hafnium indium carbide MAX phase by r2SCAN+rVV10 -> net magnetic moment μ 0.00 μ_B/atom
Rb2Na2Au2Te5 (space group Imm2) by DFT-r2SCAN -> net magnetic moment μ 0.00 μ_B/atom